{"compound": "SnGeO3", "space_group": "R-3", "method": "HSE06+D3", "formation energy [eV/atom]": -1.60}